## 4H-carborundum (P63mc), N replacing C complexed with a Si antisite on the C site, 4H polytype, charge 0, spin 1/2, on the hexagonal site of C and the quasi-cubic site of C, about Cs symmetry
PBEsol on HSE06 geometries results
remark: this charge is never the stable one
net spin on all the C atoms: 0.27 electrons
net spin on all the N atoms: 0.05 electrons
net spin on all the Si atoms: 0.67 electrons

## diamond (carbon), Mg–vacancy pair, charge +1, spin 3/2, about C2h symmetry
DFT-HSE06 results
remark: a state with opposed spins is lower; the ground state is unsure
net spin on all the C atoms: 2.85 electrons
net spin on all the Mg atoms: 0.15 electrons

## alpha-quartz silicon dioxide, C replacing Si complexed with Zr replacing Si, charge +1, spin 1/2, about C1 symmetry
PBEsol on HSE06 geometries results
net spin on all the C atoms: 0.00 electrons
net spin on all the O atoms: 1.01 electrons
net spin on all the Si atoms: -0.01 electrons
net spin on all the Zr atoms: 0.00 electrons